First-principles data

1. sodium bismuth telluride NaBiTe$_{2}$ (R$\bar{3}$m), (11$\bar{2}$0) facet, 6.8 Å film: SevenNet-l3i5 (machine-learned potential) E$_{surf}$ 0.42 J/m²
2. GeSi5N8 (I-4), C substituting for N (next to 1 Ge and 2 Si), 1 in 16: PBEsol net spin magnetization integrated over the cell 0.999 μB, maximum site-projected spin moment 0.347 μB
3. magnesium cadmium selenide MgCd$_{2}$Se$_{3}$ (P6$_{3}$mc), (10$\bar{1}$0) facet, 3.8 Å film: HSE06@PBE VBM depth below vacuum 6.32 eV
4. Ru-Rh compound Ru$_{2}$Rh (Cmcm), (001) facet, 8.5 Å film: PBEsol density of states within about 0.2 eV of the Fermi energy 1.261 states/eV per atom
5. Ni-Cu compound Ni$_{2}$Cu$_{3}$ (R$\bar{3}$m), (10$\bar{1}$1) facet, 6.4 Å film: MEAM (force field) E$_{surf}$ 1.58 J/m²
6. Cd$_{2}$SiGeAs$_{4}$ (I$\bar{4}$), neutral Ge vacancy, 32-atom cell, from the pure elements: LDA (remark: doubtful: it includes the strain energy of another functional's geometry) formation energy E$_{f}$ 3.39 eV
7. LaCsNF (R3m), C replacing N, 1 in 7: PBE net spin magnetization integrated over the cell 1 μB, maximum site-projected spin moment 0.566 μB
8. zincblende CdO, Ag replacing Cd, 1 in 16: PBE lattice constant a 5.152 Å, average bond length at the dopant site (4 nearest neighbors) 2.258 Å, change in average atomic volume -0.114 %
9. SnPb$_{4}$S$_{2}$Te$_{3}$ (C2/m), neutral S-on-Te antisite defect (site 1 of 2), 30-atom cell, from the pure elements: PET-MAD-S 1.6 (machine-learned potential) formation energy E$_{f}$ -0.29 eV
10. α-Al$_{3}$Y, (0001) facet, 9.1 Å film: PBEsol density of states within about 0.2 eV of the Fermi energy 0.684 states/eV per atom
11. YKOS (Pmm2), neutral K vacancy, 32-atom cell: PBEsol average outward movement of the atoms coordinating the defect site 0.001 Å, maximum host-atom displacement Δr$_{max}$ 0.561 Å
12. Pd$_{2}$AsP$_{3}$ (P1): PET-OMat-S (machine-learned potential) shear sound speed (polycrystalline) 2.821 km s⁻¹, Debye temperature from elastic wave velocities 357.8 K
13. MoSeTe (P$\bar{3}$m1), two-dimensional structure, 2 layers: r2SCAN conduction band minimum below the vacuum level 3.55 eV
14. lanthanum yttrium tantalum oxide LaYTa$_{2}$O$_{8}$ (C2), Mo replacing Ta (site 2 of 2), 1 in 8: PW91 net spin magnetization integrated over the cell 1 μB, maximum site-projected spin moment 0.732 μB
15. hexagonal MgCsCl$_{3}$, (11$\bar{2}$0) facet, 14.9 Å film: PBE+D4 (remark: doubtful: it includes the strain energy of another functional's geometry) E$_{surf}$ 0.22 J/m²
16. CaCl2 (Fm-3m), neutral O interstitial, 24-atom cell, Cl-rich: PBEsol formation energy E$_{f}$ 0.66 eV